DFT results

DFT-PBE predicts that a free-standing 2D crystal of Mg2SnBr6 has a calculated bandgap energy of 2.98 eV.